First-principles data

[r2SCAN+U and HSE06] Co2CaF6 in P-31m: ωLO,max = 514 cm^-1
[HSE06 + spin-orbit coupling] Mg6Ge2Si in Immm: undoped c-axis Seebeck coefficient at 300 K = -178 uV/K, undoped c-axis Seebeck coefficient at 600 K = -69 uV/K, undoped c-axis Seebeck coefficient at 900 K = -41 uV/K
[r2SCAN+U] melilite-type V2CoK2O7: mean phonon frequency ⟨ω⟩ for K atoms = 119 cm^-1, mean phonon frequency ⟨ω⟩ for Co atoms = 204 cm^-1, mean phonon frequency ⟨ω⟩ for V atoms = 411 cm^-1, mean phonon frequency ⟨ω⟩ for O atoms = 423 cm^-1
[r2SCAN+rVV10] ordered Sr2.5Ca0.5Sb2 in C2/m (remark: has imaginary modes; without LO-TO splitting): highest phonon wavenumber at q = 0 (without LO–TO splitting) = 170 cm^-1
[r2SCAN + spin-orbit coupling] Ca2AsPO7 in Cm, p-type carriers: absolute Seebeck coefficient S(T = 900 K) at doping level N = 1e+18 cm⁻³ = 806 uV/K, absolute Seebeck coefficient S(T = 900 K) at doping level N = 1e+19 cm⁻³ = 608 uV/K, absolute Seebeck coefficient S(T = 900 K) at doping level N = 1e+20 cm⁻³ = 410 uV/K, absolute Seebeck coefficient S(T = 900 K) at doping level N = 1e+21 cm⁻³ = 214 uV/K
[DFT (r2SCAN)] tetragonal zinc diphosphide, XPS P 2p signal, reference: CoP, in space group 62: core-level-to-VBM binding energy difference = 128.48 eV, core-level shift = -1.02 eV, initial-state BE shift = -1.60 eV, core-level shift due to final-state effects = 0.58 eV
[DFT (r2SCAN)] Y4N2Te2S in C2/m, at 300 K: wavenumber below which vibrational modes carry 50% of the heat current = 56 cm^-1, wavenumber below which vibrational modes carry 90% of the heat current = 151 cm^-1
[r2SCAN+rVV10] ordered PtSe1.5S0.5 in P-3m1: average volume per atom = 21 Å³/atom
[DFT (r2SCAN)] Cu3AsS4 in I-42m: mean phonon frequency ⟨ω⟩ for Cu atoms = 120 cm^-1, mean phonon frequency ⟨ω⟩ for As atoms = 192 cm^-1, mean phonon frequency ⟨ω⟩ for S atoms = 257 cm^-1
[DFT (r2SCAN)] SrZrV2O8 in C2/m: optical permittivity ε_opt = 3.67, ionic dielectric constant ε_ion = 11.9, refractive index = 1.91, birefringence magnitude = 0.108, sub-gap reflectivity R = 0.098, clamped-ion polarisability = 20.8 Å³ per formula unit
[hybrid DFT (HSE06)] C12H16AgBF4N4O2 in P-4: optical permittivity ε_opt = 2.30, refractive index = 1.52, birefringence magnitude = 0.052, sub-gap reflectivity R = 0.042, clamped-ion polarisability = 29.2 Å³ per formula unit
[DFT (r2SCAN)] Ca6N2Se3 in R-3c, at 300 K: κph = 2.7 W m-1 K-1, isotopically pure lattice thermal conductivity = 2.7 W m-1 K-1, polycrystalline lattice thermal conductivity (100 nm grain size) = 2.1 W m-1 K-1, lattice thermal diffusivity = 1.5 mm²/s, constant-volume volumetric heat capacity ρc_v = 1.72 MJ/(m³ K), specific-heat-weighted anharmonic phonon linewidth in percent of frequency = 2.7
[r2SCAN+U] Cr3AgO8 in C2/m, at 300 K: wavenumber below which vibrational modes carry 50% of the heat current = 67 cm^-1, wavenumber below which vibrational modes carry 90% of the heat current = 276 cm^-1
[HSE06 + spin-orbit coupling] MgAs2 in I4_122: intrinsic a-axis conductivity per unit relaxation time (σa/τ) at T = 900 K = 0.00029 ×10¹⁸ per Ω m s, σcc/τ at zero doping and T = 900 K = 0.00050 ×10¹⁸ per Ω m s
[DFT (r2SCAN)] B20 RuGe in P2_13, XPS Ru 3d signal, reference: ruthenium, in space group 194: core-level-to-VBM binding energy difference = 279.68 eV, core-level shift = -0.32 eV, initial-state BE shift = -0.55 eV, core-level shift due to final-state effects = 0.23 eV
[hybrid DFT (HSE06)] CuPbAsO4 in P-1: optical permittivity ε_opt = 3.92, refractive index = 1.98, birefringence magnitude = 0.081, sub-gap reflectivity R = 0.108, clamped-ion polarisability = 12.6 Å³ per formula unit